Calculated properties

| Crystal | System | Theory | Remark | Result |
|---|---|---|---|---|
| additional antimony atom in the amorphous Ta₃₆Si₁₄N₅₀ matrix | inserted into the largest voids, then relaxed, average over sites | r2SCAN meta-GGA | this method missed its lab check; a learned potential made the glass; the glass settled further at some sites; an estimate, as the glass settled further at some sites; other atoms move most in some hops; single hops understate the barrier to diffusion | saddle-point solution energy of the lowest-barrier hop vs. bulk Sb 4.22 eV |
| an extra K atom in amorphous TiN | relaxed from the largest voids, mean over sites | PBEsol on r2SCAN geometries | the same calculation in r2SCAN missed its lab check; a learned potential made the glass; the glass settled further at some sites; an estimate, as the glass settled further at some sites; single hops understate the barrier to diffusion | saddle-point solution energy of the lowest-barrier hop vs. bulk K 4.84 eV |